r2SCAN+rVV10 with HSE06 band edges gives rhombohedral RbSmSe₂(101̄4)/TiO₂(100) (P4₂/mnm) (remark: 4f levels left out) a valence band lineup (RbSmSe₂ measured from TiO₂) of 2.19 eV and a conduction band lineup (RbSmSe₂ measured from TiO₂) of 1.33 eV.
r2SCAN+rVV10 with HSE06 band edges gives C2/m Ga2O3(100) on F-43m InP(110), fit 2 a valence band lineup (Ga₂O₃ measured from InP) of -2.39 eV and a conduction band lineup (Ga₂O₃ measured from InP) of 0.391 eV.